Computed values

When Ge₃Si₃N₈ (Pm, monoclinic) ((001) plane strained biaxially by -1.6%) is calculated with DFT (r2SCAN), the volume is 11.1 Å³ per atom.
When ScY₂O₄Cl (P4/mmm, tetragonal) is calculated with DFT-PBE, the formation energy is -3.14 eV per atom.
We ran DFT (LDA) on InGaS₂ (indium gallium sulfide) (P6̄m2, hexagonal) (at 2 GPa) and found that its volume is 21.7 Å³ per atom.
When SnGeBi₂Te₅ (R3m, rhombohedral) is calculated with vdW-DF-cx (remark: doubtful: it includes the strain energy of another functional's geometry), the formation energy is -0.21 eV per atom.
When Cs₂SnPbCl₆ (cesium tin lead chloride) (P4/mmm, tetragonal) ((001) plane strained biaxially by -2%) is calculated with DFT-PBE, the mean electron effective mass is 0.21 electron masses.
When Si2GeO6 (C2) (+0.75% uniaxial strain along [100]) is calculated with rigid-ion Morse (force field), the volume is 13.8 Å³ per atom.
We ran PBE+D3(BJ) on cubic ZnSe (+3% biaxial strain parallel to (111), zero out-of-plane strain) and found that its energy relative to the unstrained cell is 16.96 meV/atom and its mean in-plane stress, positive in tension is 4.047 GPa.
We ran GW (G0W0@PBE) on zinc-blende SnC (uniaxial strain ∥ [110]: +1.6%) and found that its calculated smallest direct gap is 1.170 eV.
When cubic Li₂S ((110) plane strained biaxially by +1.2%) is calculated with PBE0@PBE, the calculated smallest direct gap is 5.810 eV.
When Ru5Ga3 (Cmmm) (on the lattice of Ni5Ga3) is calculated with DFT-PBE, the net magnetic moment is 0.08 μB per atom.
We ran revPBE on SnPbSi2O8 (Pmmm) (remark: doubtful: it includes the strain energy of another functional's geometry) and found that its formation energy is -1.37 eV per atom.
We ran PBE+D3(BJ) on GaBNP (P6̄m2, hexagonal) and found that its calculated band gap is 0.28 eV.
We ran DFT-PBE on PtPd₂Ni₃Si₃ (platinum palladium nickel silicide) (Pm, monoclinic) ((001) plane strained biaxially by -2%) and found that its longest distance from Pd to its first shell of neighbours is 2.985 Å and its strain normal to the (001) plane is 2.661 %.
When rhombohedral KNbO₃ is calculated with DFT-PBE (remark: doubtful), the mean electron effective mass is 1.06 electron masses.
We ran DFT-PBE on Sc₂B₃N₅ (R3m, rhombohedral) and found that its calculated smallest direct gap is 2.131 eV.
When B1 ScP is calculated with PW91, the calculated band gap is 0.00 eV. Experimentally, ScP (Fm-3m) has a band gap of 1.1 eV.